Calculated properties

r2SCAN on HSE06 geometries run on rutile TiO2 (space group P42/mnm), vacancy of Ti, charge -3, spin 1/2, about C1 symmetry, nucleus: O with 3 Ti at 1.94 to 2.00 Å, 2.45 Å from the atom with the most spin (remark: this charge is never the stable one; in a test radical the isotropic part was over 25% off the all-electron value) finished: isotropic part of the ¹⁷O hyperfine tensor = -29.0 MHz, anisotropic part b of the ¹⁷O hyperfine interaction (A∥ = a_iso + 2b) = -21.9 MHz
r2SCAN on HSE06 geometries run on wurtzite ZnO (space group P63mc), Mn on Zn's site, charge +1, spin 2, about Cs symmetry, nucleus: O with 1 Mn at 1.94 Å and 3 Zn at 2.00 to 2.02 Å, 1.94 Å from the atom with the most spin (remark: in a test radical the isotropic part was over 25% off the all-electron value) finished: isotropic part of the ¹⁷O hyperfine tensor = -12.4 MHz, anisotropic part b of the ¹⁷O hyperfine interaction (A∥ = a_iso + 2b) = 2.03 MHz
PBEsol on HSE06 geometries run on cassiterite (SnO2), nearest-neighbor H_i–N_O pair, charge +1, spin 1/2, about Cs symmetry, nucleus: O with 3 Sn at 2.06 to 2.07 Å, 2.93 Å from the atom with the most spin, mean of 2 alike (remark: a lower, rearranged state exists) finished: isotropic part of the ¹⁷O hyperfine tensor = -0.09 MHz, anisotropic part b of the ¹⁷O hyperfine interaction (A∥ = a_iso + 2b) = -2.83 MHz, quadrupolar coupling constant χ of oxygen-17 = 6.18 MHz, atomic spin population (Voronoi partitioning) = 0.014 electrons
DD-PBE0 on HSE06 geometries run on quartz (SiO2) (space group P3_221), Sb_Si, charge 0, spin 1/2, about C1 symmetry, nucleus: O with 1 Si at 1.62 Å and 1 Sb at 1.90 Å, 1.9 Å from the atom with the most spin finished: isotropic part of the ¹⁷O hyperfine tensor = -36.6 MHz, anisotropic part b of the ¹⁷O hyperfine interaction (A∥ = a_iso + 2b) = -7.21 MHz, quadrupolar coupling constant χ of oxygen-17 = -6.55 MHz, atomic spin population (Voronoi partitioning) = 0.038 electrons
HSE06 run on sapphire (Al2O3), Cr_Al, charge 0, spin 3/2, about C3 symmetry, nucleus: O with 3 Al at 1.85 to 1.99 Å and 1 Cr at 1.99 Å, 1.99 Å from the atom with the most spin, mean of 3 alike finished: isotropic part of the ¹⁷O hyperfine tensor = 1.42 MHz, anisotropic part b of the ¹⁷O hyperfine interaction (A∥ = a_iso + 2b) = 1.12 MHz, quadrupolar coupling constant χ of oxygen-17 = 2.47 MHz, asymmetry of the EFG tensor = 0.42, atomic spin population (Voronoi partitioning) = 0.014 electrons, atomic s spin population ρs (PAW sphere) = -0.001 electrons
PBEsol on HSE06 geometries run on monoclinic HfO2, Au_Hf, charge 0, spin 1/2, about C1 symmetry, nucleus: O with 3 Hf at 2.07 to 2.15 Å, 2.7 Å from the atom with the most spin (remark: this charge is never the stable one) finished: isotropic part of the ¹⁷O hyperfine tensor = -1.41 MHz, anisotropic part b of the ¹⁷O hyperfine interaction (A∥ = a_iso + 2b) = -4.84 MHz, quadrupolar coupling constant χ of oxygen-17 = 0.99 MHz, atomic spin population (Voronoi partitioning) = 0.029 electrons
DD-PBE0 on HSE06 geometries run on ZrHfO4 (space group Pc), nearest-neighbor V_O–N_O pair, polar orthorhombic phase, Hf and Zr in alternate (001) planes, charge 0, spin 1/2, on the O site with 1 Hf and 2 Zr at a mean 2.11 Å and the O site with 2 Hf and 2 Zr at a mean 2.19 Å, about C1 symmetry, nucleus: O with 2 Hf at 2.04 to 2.13 Å and 1 Zr at 2.16 Å, 3.19 Å from the atom with the most spin finished: isotropic part of the ¹⁷O hyperfine tensor = -12.4 MHz, anisotropic part b of the ¹⁷O hyperfine interaction (A∥ = a_iso + 2b) = -3.90 MHz, quadrupolar coupling constant χ of oxygen-17 = 1.35 MHz, atomic spin population (Voronoi partitioning) = 0.049 electrons
HSE06 run on periclase (MgO), nearest-neighbor H_i–V_Mg pair, charge +1, spin 1, about Cs symmetry, nucleus: O with 6 Mg at 2.08 to 2.14 Å, 5.11 Å from the atom with the most spin, mean of 2 alike (remark: HSE06, which gave the structure, may spread the hole too far) finished: isotropic part of the ¹⁷O hyperfine tensor = -1.06 MHz, anisotropic part b of the ¹⁷O hyperfine interaction (A∥ = a_iso + 2b) = -2.80 MHz, quadrupolar coupling constant χ of oxygen-17 = -0.76 MHz, asymmetry of the EFG tensor = 0.51, atomic spin population (Voronoi partitioning) = 0.031 electrons, atomic s spin population ρs (PAW sphere) = 0.001 electrons
r2SCAN on HSE06 geometries run on β-Ga2O3, Zn_Ga, charge +1, spin 1, on the Ga site with 4 O at a mean 1.84 Å, about Cs symmetry, nucleus: O with 3 Ga at 1.87 to 2.03 Å, 2.37 Å from the atom with the most spin, mean of 2 alike (remark: in a test radical the isotropic part was over 25% off the all-electron value) finished: isotropic part of the ¹⁷O hyperfine tensor = -30.3 MHz, anisotropic part b of the ¹⁷O hyperfine interaction (A∥ = a_iso + 2b) = -21.1 MHz
DD-PBE0 on HSE06 geometries run on InGaZnO4 (space group P2/m), Cr on Ga's site, Ga and Zn ordered in rows, charge +1, spin 1, about Cs symmetry, nucleus: O with 1 Cr at 1.75 Å and 2 Zn at 2.04 Å, 1.75 Å from the atom with the most spin finished: isotropic part of the ¹⁷O hyperfine tensor = 2.04 MHz, anisotropic part b of the ¹⁷O hyperfine interaction (A∥ = a_iso + 2b) = -7.09 MHz, quadrupolar coupling constant χ of oxygen-17 = 5.52 MHz, atomic spin population (Voronoi partitioning) = -0.003 electrons
DD-PBE0 on HSE06 geometries run on monoclinic ZrO2 (space group P2_1/c), As_Zr, charge -2, spin 1/2, about C1 symmetry, nucleus: O with 3 Zr at 2.05 to 2.16 Å, 2.42 Å from the atom with the most spin (remark: this charge is never the stable one) finished: isotropic part of the ¹⁷O hyperfine tensor = -24.4 MHz, anisotropic part b of the ¹⁷O hyperfine interaction (A∥ = a_iso + 2b) = -4.65 MHz, atomic spin population (Voronoi partitioning) = 0.042 electrons
HSE06 run on zircon-type HfSiO4, nearest-neighbor V_Si–V_O pair, charge -3, spin 1/2, about Cs symmetry, nucleus: O with 1 Si at 1.62 Å and 2 Hf at 2.14 to 2.24 Å, 2.14 Å from the atom with the most spin finished: isotropic part of the ¹⁷O hyperfine tensor = -37.2 MHz, anisotropic part b of the ¹⁷O hyperfine interaction (A∥ = a_iso + 2b) = -1.59 MHz, atomic spin population (Voronoi partitioning) = 0.018 electrons, atomic s spin population ρs (PAW sphere) = 0.004 electrons, atomic p spin population ρp (PAW sphere) = 0.006 electrons
HSE06 run on sinoite (Si2N2O), nearest-neighbor H_i–O_N pair, charge +1, spin 1/2, about C1 symmetry, nucleus: O with 3 Si at 1.77 to 1.80 Å, part of the defect, 2.9 Å from the atom with the most spin (remark: this charge is never the stable one) finished: isotropic part of the ¹⁷O hyperfine tensor = -0.06 MHz, anisotropic part b of the ¹⁷O hyperfine interaction (A∥ = a_iso + 2b) = -0.74 MHz, quadrupolar coupling constant χ of oxygen-17 = 6.54 MHz, asymmetry of the EFG tensor = 0.06, atomic spin population (Voronoi partitioning) = 0.003 electrons, atomic p spin population ρp (PAW sphere) = 0.002 electrons
PBEsol on HSE06 geometries run on antiferrodistortive TiSrO3, Cu_Ti, charge -2, spin 1/2, about C1 symmetry, nucleus: O with 2 Ti at 1.93 to 2.03 Å and 2 Sr at 2.67 to 2.69 Å, 5.86 Å from the atom with the most spin (remark: some of the distortion may be the host's own) finished: isotropic part of the ¹⁷O hyperfine tensor = -4.73 MHz, anisotropic part b of the ¹⁷O hyperfine interaction (A∥ = a_iso + 2b) = -1.38 MHz, quadrupolar coupling constant χ of oxygen-17 = -0.80 MHz, atomic spin population (Voronoi partitioning) = 0.009 electrons
DD-PBE0 on HSE06 geometries run on cubic Y2O3 (space group Ia-3), N_O, charge 0, spin 1/2, about C1 symmetry, nucleus: O with 4 Y at 2.26 to 2.33 Å, 3.04 Å from the atom with the most spin finished: isotropic part of the ¹⁷O hyperfine tensor = -8.69 MHz, anisotropic part b of the ¹⁷O hyperfine interaction (A∥ = a_iso + 2b) = -4.49 MHz, quadrupolar coupling constant χ of oxygen-17 = 0.65 MHz, atomic spin population (Voronoi partitioning) = 0.026 electrons
DD-PBE0 on HSE06 geometries run on 4H-SiC (space group P6_3mc), nearest-neighbor P_Si–O_C pair, 4H polytype, charge +2, spin 1/2, on the hexagonal site of C and the quasi-cubic site of Si, about Cs symmetry, nucleus: O with 3 Si at 1.84 Å, part of the defect, 2.62 Å from the atom with the most spin finished: isotropic part of the ¹⁷O hyperfine tensor = -92.7 MHz, anisotropic part b of the ¹⁷O hyperfine interaction (A∥ = a_iso + 2b) = -9.69 MHz, quadrupolar coupling constant χ of oxygen-17 = 6.09 MHz, atomic spin population (Voronoi partitioning) = 0.085 electrons